Computed values

When VW$_{4}$C$_{5}$ (P$\bar{6}$m2) is calculated with PBEsol, the C$_{33}$ is 925.8 GPa, the C$_{44}$ is 251.1 GPa, the VRH Poisson's ratio is 0.231, the polycrystalline longitudinal sound velocity is 7.171 km/s, the isotropic aggregate V$_{S}$ is 4.242 km/s and the Θ$_{D}$ (elastic) is 648.0 K.
When MgAuLaSb$_{2}$ (P3m1) is calculated with HSE06, the C$_{33}$ is 68.18 GPa, the C$_{44}$ is 12.24 GPa, the VRH Poisson's ratio is 0.312, the polycrystalline longitudinal sound velocity is 3.520 km/s, the isotropic aggregate V$_{S}$ is 1.840 km/s and the Θ$_{D}$ (elastic) is 197.5 K.
When HgBa$_{2}$Te$_{2}$F$_{2}$ (P$\bar{4}$m2) is calculated with PBE0, the C$_{33}$ is 45.90 GPa, the C$_{44}$ is 23.67 GPa, the VRH Poisson's ratio is 0.290, the polycrystalline longitudinal sound velocity is 3.236 km/s, the isotropic aggregate V$_{S}$ is 1.758 km/s and the Θ$_{D}$ (elastic) is 191.2 K.
We ran PBEsol on W$_{2}$ZrTa$_{3}$ (P4/mmm) and found that its C$_{33}$ is 276.6 GPa, its C$_{44}$ is 64.21 GPa, its VRH Poisson's ratio is 0.353, its polycrystalline longitudinal sound velocity is 4.242 km/s, its isotropic aggregate V$_{S}$ is 2.020 km/s and its Θ$_{D}$ (elastic) is 260.2 K.